Calculated properties

- FeHf3Ir2 (P4/mmm, no. 123), -2.4% biaxial strain parallel to (001): LDA calculated band gap 0.00 eV
- CoIrRu4 (P3m1, no. 156): PBEsol+DMFT calculated band gap 0.00 eV